{"compound": "PdNiGeSi", "space_group": "Pmm2", "system": "(110)-oriented surface, slab thickness = 7.0 Å", "method": "DFT (PBE)", "density of states within about 0.2 eV of the Fermi level [states/eV per atom]": 0.371}
{"compound": "AgCu4Al5", "space_group": "Cm", "method": "DFT (PBEsol)", "density of states within about 0.2 eV of the Fermi level [states/eV per atom]": 0.220}
{"compound": "Pt2NiCuAl5", "space_group": "P3m1", "system": "(11-20)-oriented surface, slab thickness = 8.1 Å", "method": "DFT (LDA)", "density of states within about 0.2 eV of the Fermi level [states/eV per atom]": 0.525}
{"compound": "ordered Ta0.8Nb0.2C", "system": "(100)-oriented film, slab thickness ca. 9 Å, Miller indices {211} referred to the underlying cubic lattice", "method": "optB86b-vdW", "density of states within about 0.2 eV of the Fermi level [states/eV per atom]": 0.322}